Simulation summary

PbHg2ZnS4 (space group R3m)
functional: PBEsol0
theoretical minimum vertical band gap: 1.919 eV